Computed values

## wz-GaN:Ca,Ta with 33.3% Ca and 16.7% Ta as percentages of all cation sites, σ = 0, single SQS configuration, Ga24Ca16Ta8N48
r²SCAN results
remark: not checked against measurements
a lattice parameter: 3.473 Å
c: 5.359 Å

## rutile TiO2 with 1 Y for Ti and 1 Ta for Ti in 16 formula units, lowest arrangement found, stress-free, space group Cm, the ideal rutile cell's axes a ≤ b
r2SCAN+rVV10 results
remark: not checked against measurements; the rutile cell can't hold a distortion that may lower it
unit cell parameter a: 4.623 Å
b-axis length: 4.623 Å
lattice constant c: 2.996 Å
formula unit volume Vfu: 32.02 Å^3
maximum deviation from 90° of the angles between lattice vectors: 0.4 degrees

## wz-AlN with a cation-site Nd concentration of 8.33%, σ = 0, single SQS configuration, Al44Nd4N48
r2SCAN+rVV10 results
remark: not checked against measurements
a lattice parameter: 3.175 Å
c: 5.058 Å

## Dy/F co-substituted rutile TiO2 (1 Ti-site Dy and 1 O-site F per 8 f.u.), minimum-energy configuration among those examined, no residual stress, sp. gr. Cm, rutile parent-cell axes (a ≤ b)
r2SCAN+rVV10 results
remark: not checked against measurements
unit cell parameter a: 4.682 Å
b-axis length: 4.682 Å
lattice constant c: 3.029 Å
formula unit volume Vfu: 33.16 Å^3
maximum deviation from 90° of the angles between lattice vectors: 2.9 degrees